Compound	Space group	Functional	Result
Bi₁₀Mo₃O₂₄	C2	r²SCAN	per-atom electron population of the occupied Bi(6s) states 1.7; occupied Bi 6s band center relative to the valence band maximum -7.93 eV; per-atom electron population of the occupied Bi(6p) states 1.3; occupied Bi 6p band center relative to the valence band maximum -3.33 eV; per-atom electron population of the occupied Mo(4d) states 3.4; occupied Mo 4d band center relative to the valence band maximum -4.41 eV
CsRb₂AsCl₆	P2₁/c	r2SCAN+rVV10	per-atom electron population of the occupied Cs(5p) states 6.0; occupied Cs 5p band center relative to the valence band maximum -6.93 eV; per-atom electron population of the occupied Rb(4p) states 6.0; occupied Rb 4p band center relative to the valence band maximum -9.25 eV; per-atom electron population of the occupied As(4s) states 2.0; occupied As 4s band center relative to the valence band maximum -8.85 eV
GdZnGe	P6₃/mmc	r²SCAN	per-atom electron population of the occupied Gd(5d) states 2.4; occupied Gd 5d band center relative to the Fermi level -2.55 eV; per-atom electron population of the occupied Gd(4f) states 7.0; occupied Gd 4f band center relative to the Fermi level -5.61 eV; per-atom electron population of the occupied Zn(3d) states 9.9; occupied Zn 3d band center relative to the Fermi level -7.78 eV
AcPdTaO₆	P3̄1c	r²SCAN	per-atom electron population of the occupied Pd(4d) states 7.9; occupied Pd 4d band center relative to the valence band maximum -3.45 eV; per-atom electron population of the occupied Ac(6d) states 0.9; occupied Ac 6d band center relative to the valence band maximum -3.04 eV; per-atom electron population of the occupied Ac(5f) states 0.4; occupied Ac 5f band center relative to the valence band maximum -2.35 eV
Mg₈Pd₂Cu	C2/m	r²SCAN	per-atom electron population of the occupied Pd(4d) states 9.7; occupied Pd 4d band center relative to the Fermi level -3.30 eV; per-atom electron population of the occupied Cu(3d) states 9.9; occupied Cu 3d band center relative to the Fermi level -3.15 eV
Nb₂Ru₅GeB₂	P4/mbm	r²SCAN	per-atom electron population of the occupied Nb(4d) states 3.9; occupied Nb 4d band center relative to the Fermi level -2.91 eV; per-atom electron population of the occupied Ru(4d) states 7.3; occupied Ru 4d band center relative to the Fermi level -3.08 eV; per-atom electron population of the occupied Ge(4s) states 1.2; occupied Ge 4s band center relative to the Fermi level -10.03 eV
Sm₂Mo₂O₇	I4₁/a	r2SCAN+U	per-atom electron population of the occupied Sm(5d) states 1.2; occupied Sm 5d band center relative to the valence band maximum -4.50 eV; per-atom electron population of the occupied Mo(4d) states 3.7; occupied Mo 4d band center relative to the valence band maximum -3.93 eV; per-atom electron population of the occupied O(2p) states 4.9; occupied O 2p band center relative to the valence band maximum -3.99 eV
Cu₁₀Si₃	P6₃/m	r²SCAN	per-atom electron population of the occupied Cu(3d) states 9.8; occupied Cu 3d band center relative to the Fermi level -3.68 eV; per-atom electron population of the occupied Si(3p) states 3.5; occupied Si 3p band center relative to the Fermi level -4.46 eV
V₂WP₃	Pmc2₁	r²SCAN	per-atom electron population of the occupied V(3d) states 4.1; occupied V 3d band center relative to the Fermi level -2.24 eV; per-atom electron population of the occupied W(5d) states 5.2; occupied W 5d band center relative to the Fermi level -3.68 eV; per-atom electron population of the occupied P(3p) states 3.6; occupied P 3p band center relative to the Fermi level -4.61 eV
KZnIn₆	P4/mmm	r²SCAN	per-atom electron population of the occupied In(5p) states 2.1; occupied In 5p band center relative to the Fermi level -3.02 eV
CrMoSiO₆	P4₂nm	r2SCAN+U	per-atom electron population of the occupied Cr(3d) states 4.1; occupied Cr 3d band center relative to the valence band maximum -2.39 eV; per-atom electron population of the occupied Mo(4d) states 3.5; occupied Mo 4d band center relative to the valence band maximum -4.33 eV; per-atom electron population of the occupied Si(3p) states 0.8; occupied Si 3p band center relative to the valence band maximum -6.16 eV
C₄H₈CrO₅	C2/c	r2SCAN+U+rVV10	per-atom electron population of the occupied O(2p) states 4.8; occupied O 2p band center relative to the valence band maximum -5.27 eV
Tl₂HfBr₄F₂	C2/m	r2SCAN+rVV10	per-atom electron population of the occupied Br(4p) states 5.3; occupied Br 4p band center relative to the valence band maximum -1.51 eV; per-atom electron population of the occupied F(2p) states 5.5; occupied F 2p band center relative to the valence band maximum -3.69 eV
Ni₂BiTe	Pbcm	r²SCAN	per-atom electron population of the occupied Te(5s) states 1.8; occupied Te 5s band center relative to the Fermi level -12.43 eV; per-atom electron population of the occupied Te(5p) states 4.3; occupied Te 5p band center relative to the Fermi level -4.58 eV
Sr₆HoSc(BO₃)₆	R3̄	r²SCAN	per-atom electron population of the occupied O(2p) states 5.1; occupied O 2p band center relative to the valence band maximum -2.34 eV
ZrAsP	P4/nmm	r²SCAN	per-atom electron population of the occupied Zr(4d) states 3.1; occupied Zr 4d band center relative to the Fermi level -3.15 eV; per-atom electron population of the occupied As(4s) states 1.6; occupied As 4s band center relative to the Fermi level -10.78 eV; per-atom electron population of the occupied As(4p) states 3.6; occupied As 4p band center relative to the Fermi level -2.79 eV